compound	system	method	remark	result
oxygen vacancy near the SiO₂/Si(110) interface	at a depth of 3.5 Å in amorphous SiO₂ from interface 1, 2-fold coordinated by Si	DFT-HSE06	one site in one model	total spin magnetic moment (q = 0) 0.00 Bohr magnetons; shortest Si-Si distance across the vacancy in charge state 0 2.43 Å
an O vacancy near the interface of Al2O3 on As-terminated In0.5Ga0.5As(001)	5.2 Å into the amorphous Al2O3 from interface 1, the upper As-terminated (001) face of In0.5Ga0.5As against Al2O3, at a site bonded to 3 Al	DFT-HSE06	one site in one model	total spin magnetic moment (q = 0) 0.00 Bohr magnetons; shortest Al-Al distance across the vacancy in charge state 0 2.77 Å
H_i in the interfacial region of Al₂O₃ on Si(001)	0.2 Å into the Si from interface 2, the lower (001) face of Si against Al2O3, bonded to 1 O at charge +1, bonded to 1 Si at charge -1	DFT-HSE06	one site in one model	total spin magnetic moment (q = 0) 1 Bohr magnetons; shortest bond length of the H atom, to Si, charge state 0 1.488 Å; IAO charge of the H atom, charge state 0 -0.14 e; Hirshfeld spin population of the most spin-polarized atom, Si, charge state 0 0.45 Bohr magnetons
interstitial hydrogen near the interface between amorphous SiO₂ and amorphous InGaZnO₄ in model 2	host a-InGaZnO₄, depth from interface 2: 3.5 Å, bonded neighbors: 1 O at q = +1, 1 Ga and 1 In at q = -1	DFT-HSE06	one site in one model	total spin magnetic moment (q = -1) 0.00 Bohr magnetons; shortest bond length of the H atom, to Ga, charge state -1 1.75 Å; IAO charge of the H atom, charge state -1 -0.22 e
missing O atom with 2 H atoms added, near the boundary of amorphous HfO₂ on amorphous InGaZn₄O₇	at a depth of 6.7 Å in amorphous InGaZn₄O₇ from interface 1	DFT-HSE06	one site in one model	total spin magnetic moment (q = +2) 0.00 Bohr magnetons
Y_W–V_S complex in free-standing monolayer 2H-WS₂	-	DFT-HSE06	such sites, shapes and spins missed their lab check	total spin magnetization for charge state -2 1 Bohr magnetons; minimum Y–S distance for defect charge -2 2.60 Å; atomic charge of Y by Bader partitioning, total charge -2 1.72 e
single Te vacancy in a freestanding GaTe monolayer	-	DFT-HSE06	such sites, shapes and spins missed their lab check	total spin magnetization for charge state +2 0.0 Bohr magnetons; total spin magnetization for charge state +1 1 Bohr magnetons; total spin magnetization for charge state 0 0.0 Bohr magnetons; total spin magnetization for charge state -1 1 Bohr magnetons; total spin magnetization for charge state -2 0.0 Bohr magnetons
O/h-BN (one atom on a free-standing monolayer with a single B vacancy)	at the maximum of the minimum-energy path through the sheet	HSE06-D3(BJ) on r²SCAN+rVV10 geometries	a lower path may be missing	total m_spin 1 Bohr magnetons; calculated E_g at Γ (71-atom periodic sheet) 3.01 eV
Si vacancy with added 2 H near the interface of SiO2 on 4H-SiC(11-20)	depth 2.3 Å in 4H-SiC, interface 1	DFT-HSE06	one site in one model	total spin magnetic moment (q = -2) 0.00 Bohr magnetons
single S vacancy in a freestanding GaS monolayer	-	DFT-HSE06	such sites, shapes and spins missed their lab check	total spin magnetization for charge state +2 0.0 Bohr magnetons; total spin magnetization for charge state +1 1 Bohr magnetons; total spin magnetization for charge state 0 0.0 Bohr magnetons; total spin magnetization for charge state -1 1 Bohr magnetons; total spin magnetization for charge state -2 0.0 Bohr magnetons
Ga-on-Al substitutional defect near the amorphous Al₂O₃/amorphous InGaZn₄O₇ heterointerface	at a depth of 2.0 Å in amorphous Al₂O₃ from interface 1, 4-fold coordinated by O	DFT-HSE06	one site in one model	total spin magnetic moment (q = 0) 0.00 Bohr magnetons; shortest bond length of the Ga atom, to O, charge state 0 1.837 Å; IAO charge of the Ga atom, charge state 0 1.11 e
interstitial oxygen near the interface between amorphous HfO₂ and the underlying amorphous InGaZnO₄	1.8 Å into the amorphous HfO2 from interface 1, bonded to 3 Hf at charge +2, bonded to 1 Ga + 2 Hf + 1 In at charge -2	DFT-HSE06	one site in one model; the defect moves or rebonds away from this site	total spin magnetic moment (q = 0) 0.00 Bohr magnetons; shortest bond length of the O atom, to Hf, charge state 0 2.076 Å; IAO charge of the O atom, charge state 0 -0.80 e
isolated Ni adatom on an unsupported 1T-HfS₂ monolayer	-	DFT-HSE06	such sites, shapes and spins missed their lab check	total spin magnetization for charge state -1 1 Bohr magnetons; minimum Ni–S distance for defect charge -1 2.17 Å; vertical distance of Ni above the outermost atomic plane, charge -1 0.32 Å; atomic charge of Ni by Bader partitioning, total charge -1 0.12 e
interstitial H near the interface of amorphous Al2O3 on amorphous InGa3Zn2O8	1.3 Å into the amorphous InGa3Zn2O8 from interface 2, bonded to 1 O at charge +1, bonded to 1 Ga + 1 In at charge -1	DFT-HSE06	one site in one model	total spin magnetic moment (q = 0) 1 Bohr magnetons; IAO charge of the H atom, charge state 0 0.06 e; Hirshfeld spin population of the most spin-polarized atom, H, charge state 0 0.59 Bohr magnetons
isolated Ni adatom on an unsupported 1T-PtS₂ monolayer	-	DFT-HSE06	the same atoms are lower as another defect; such sites, shapes and spins missed their lab check	total spin magnetization for charge state +2 2 Bohr magnetons; minimum Ni–S distance for defect charge +2 2.32 Å; vertical distance of Ni above the outermost atomic plane, charge +2 1.28 Å; atomic charge of Ni by Bader partitioning, total charge +2 0.96 e; total spin magnetization for charge state +1 1 Bohr magnetons; minimum Ni–S distance for defect charge +1 2.35 Å
a Si vacancy near the interface of pseudomorphic Si0.75Ge0.25 on Si(001)	7.6 Å into the Si0.75Ge0.25 from interface 1, at a site bonded to 1 Ge + 3 Si	DFT-HSE06	one site in one model	total spin magnetic moment (q = -1) 1 Bohr magnetons; shortest Si-Si distance across the vacancy in charge state -1 2.84 Å; Hirshfeld spin population of the most spin-polarized atom, Si, charge state -1 0.28 Bohr magnetons
interstitial H near the interface of amorphous HfO2 on amorphous In3GaZn2O8	3.0 Å into the amorphous In3GaZn2O8 from interface 1, bonded to 1 O at charge +1, bonded to 1 Hf + 1 Zn at charge -1	DFT-HSE06	one site in one model	total spin magnetic moment (q = +1) 0.00 Bohr magnetons; shortest bond length of the H atom, to O, charge state +1 1.006 Å; IAO charge of the H atom, charge state +1 0.36 e
an adatom of Ni on free-standing monolayer InSe	-	DFT-HSE06	the same atoms are lower as another defect; such sites, shapes and spins missed their lab check	total spin magnetization for charge state +2 2 Bohr magnetons; minimum Ni–Se distance for defect charge +2 2.40 Å; vertical distance of Ni above the outermost atomic plane, charge +2 0.94 Å; atomic charge of Ni by Bader partitioning, total charge +2 0.81 e; total spin magnetization for charge state +1 1 Bohr magnetons; minimum Ni–Se distance for defect charge +1 2.35 Å
free-standing graphene with a single C vacancy	in a periodic sheet of 71 atoms	r²SCAN+rVV10	-	total m_spin 2 Bohr magnetons; radius of the widest straight channel through the sheet (to the nuclei) 1.40 Å; out-of-plane buckling 0.00 Å; largest displacement of an atom as the defect relaxes 0.20 Å
Ni on S's site in free-standing monolayer 2H-MoS2	-	DFT-HSE06	the spin is unsure; may be a broken-symmetry spin state; such sites, shapes and spins missed their lab check	total spin magnetization for charge state -1 1 Bohr magnetons
oxygen vacancy with incorporated nitrogen near the interface between amorphous HfO₂ and the amorphous InGa₃Zn₂O₈ beneath it	at a depth of 0.7 Å in amorphous InGa₃Zn₂O₈ from interface 1	DFT-HSE06	one site in one model	total spin magnetic moment (q = +1) 0.00 Bohr magnetons; shortest bond length of the N atom, to O, charge state +1 1.444 Å; IAO charge of the N atom, charge state +1 -0.77 e
Ga vacancy near the interface of Al2O3 on GaN(0001)	GaN (0001) Ga-face against Al₂O₃, interface 1, 6.1 Å into GaN, site bonded to 4 N	DFT-HSE06	one site in one model	total spin magnetic moment (q = -3) 0.00 Bohr magnetons; shortest N-N distance across the vacancy in charge state -3 3.46 Å
oxygen vacancy with incorporated nitrogen near the interface between amorphous Al₂O₃ and the amorphous In₃GaZn₂O₈ beneath it	at a depth of 6.7 Å in amorphous In₃GaZn₂O₈ from interface 2	DFT-HSE06	one site in one model	total spin magnetic moment (q = +1) 0.00 Bohr magnetons; shortest bond length of the N atom, to O, charge state +1 1.469 Å; IAO charge of the N atom, charge state +1 -0.56 e
an O vacancy with added NH near the interface of amorphous Al2O3 on amorphous InGaZnO4	0.7 Å into the amorphous InGaZnO4 from interface 2	DFT-HSE06	one site in one model	total spin magnetic moment (q = 0) 0.00 Bohr magnetons